K$_3$CaY$_3$Te$_7$ (R3m, rhombohedral) | r2SCAN+rVV10 | V/N 35 Å³/atom